freestanding Hf0.5Zr0.5O2 membrane with (001) faces and 6 cation layers, derived from the tetragonal P42/nmc polymorph, indexed on a 3.6 × 3.6 × 5.2 Å cell, Hf and Zr in alternate planes, bare | PBEsol on r²SCAN+rVV10 geometries (remark: not checked against measurements) | specific surface energy (mean of both faces) 1.40 J/m² | energy measured from that of the bulk P21/c monoclinic structure 478.6 meV per cation | ΔE_bulk of the parent phase relative to the m-phase (P21/c) 106.7 meV per cation | magnitude of the vacuum potential step across the slab 0.00 eV
unsupported c-HfO2(111) film (P-43m, 5 cation layers), at -1.5% biaxial strain, bare, held to its symmetry | LDA on r²SCAN+rVV10 geometries (remark: not checked against measurements; keeps its phase only while its symmetry is held) | specific surface energy (mean of both faces, relative to the equally strained crystal) 1.28 J/m² | energy relative to the unstrained bulk monoclinic (P21/c) phase 473.6 meV per cation | vacuum-level shift on going from the negatively to the positively polarised face -0.07 eV
a free-standing (-111) film of 5 cation layers cut from monoclinic (P21/c) ZrO2, 2×1 cell, bare | r²SCAN on r²SCAN+rVV10 geometries (remark: not checked against measurements) | specific surface energy (mean of both faces) 1.14 J/m² | energy measured from that of the bulk P21/c monoclinic structure 315.9 meV per cation | magnitude of the vacuum potential step across the slab 0.00 eV